Simulation summary

| compound | symmetry | system | functional | remark | result |
|---|---|---|---|---|---|
| La₂CdZnAs₂O₂ | P4̄m2 | neutral interstitial oxygen, 32-atom host supercell, chemical potentials taken from the elemental phases | SevenNet-l3i5+D3(BJ) (machine-learned potential) | - | formation energy E_f -1.59 eV |
| Mg₂Sc₆CO | Fm3̄m | zinc dopant on a magnesium site, substituted fraction x = 1/6 | r2SCAN+SOC | - | energy of substitution -0.74 eV |
| Nb₅WMn₄ | P4/mmm | - | HSE | - | computed band gap Eg 0.00 eV |
| Pb₄TeSO₁₀ | Cm | - | HSE | - | effective mass of electrons 0.54 m_e |
| Pd₃AuSn | C2/c | (001) slab, 9.2 Å thick film | OFR2 | - | work function φ 4.86 eV |
| La₉AlSn₂ | P4/mmm | neutral lanthanum vacancy defect (site 2 of 4), periodic cell with 24 atoms | BLYP | - | N(E) within ~0.4 eV of EF 1.253 states/eV per atom |
| Hf₃Zr₃GaBi₂ | P6̄2m | neutral antisite hafnium on the zirconium sublattice, periodic cell with 27 atoms | HSEsol | - | N(E) within ~0.4 eV of EF 0.300 states/eV per atom |
| TiVSi₄ | C2/m | (001) slab, 7.1 Å thick film | r2SCAN+rVV10 | - | computed band gap Eg 0.00 eV |
| Sr2CaIr | Pnma | (010) surface, 14.5 Å film | r2SCAN+SOC | - | E_surf 0.44 J/m² |
| LaPtSb | P63mc | neutral Sb vacancy, 24-atom cell | HSE | - | N(E) within ~0.4 eV of EF 0.209 states/eV per atom |
| Ba₅Sr₄Ca₄ | P1̄ | yttrium dopant on a strontium site, substituted fraction x = 1/8 | HSE | - | N(E) within ~0.4 eV of EF 1.173 states/eV per atom |
| Sn₃Si₅C₆Ge₂ | P1 | antimony dopant on a silicon site (site 5 of 5), substituted fraction x = 1/10 | r2SCAN+SOC | doubtful: the cells may differ in a second way, such as a distortion that only some of them made, so their differences needn't come from the stated change | N(E) within ~0.4 eV of EF 0.135 states/eV per atom |
| MgCd₃Se₂Te₂ | Cmm2 | chlorine dopant on a tellurium site, substituted fraction x = 1/8 | HSE | - | computed width of the largest electronic gap close to EF 1.500 eV; computed E_gap (HOMO-LUMO) 0.000 eV |
| Cr₈Sn | I4/mmm | - | r²SCAN | - | mass per unit volume 8.042 g/cm³; average distance from each atom to its closest neighbor 2.394 Å; length of lattice vector a 8.733 Å; unit cell dimension c 2.896 Å; average distance between Cr and its 14 nearest neighbours 2.675 Å |
| chalcopyrite AgGaSe2 | I-42d | Au substituting for Ga, 1 in 8 | LDA | doubtful: it includes the strain energy of another functional's geometry | energy of substitution 2.36 eV |
| Au₃Cu₂Ge | P4/mmm | (110) slab, 8.8 Å thick film | GGA-PBEsol | - | work function φ 4.99 eV |
| Al₈C₃N₄ | R3̄m | copper dopant on an aluminum site (next to 1 C and 3 N), substituted fraction x = 1/24 | LDA | doubtful: it includes the strain energy of another functional's geometry | energy of substitution 4.93 eV |
| Mg₃PtPd₂Ga₃ | P6̄2m | (101̄0) slab, 18.0 Å thick film | GGA-PBEsol | - | N(E) within ~0.2 eV of EF 0.373 states/eV per atom |
| Mg₃Ir₂Ag | P4/mmm | (110) slab, 4.5 Å thick film | r²SCAN | - | E_surf 1.43 J/m² |
| Zn₃Se₂Te | Cc | - | HSE | - | minimum atomic pair distance r_min 2.468 Å |
| Sr₃Cu₂O₅ | Immm | fluorine dopant on an oxygen site (site 2 of 3), substituted fraction x = 1/25 | HSE | doubtful: it includes the strain energy of another functional's geometry | energy of substitution -2.17 eV |
| WCo4NiSi9 | R3m | - | GGA-PBEsol | - | N(E) within ~0.4 eV of EF 0.326 states/eV per atom |
| Nb4ZnSnC2 | P-6m2 | neutral Zn-on-Sn antisite, 32-atom cell | r2SCAN+D3(BJ)-ATM | - | N(E) within ~0.4 eV of EF 0.438 states/eV per atom |
| La₂Au₃Zn₆ | P31m | neutral antisite gold on the lanthanum sublattice, 33-atom host supercell, chemical potentials taken from the elemental phases | HSE | doubtful: it includes the strain energy of another functional's geometry | formation energy E_f 2.25 eV |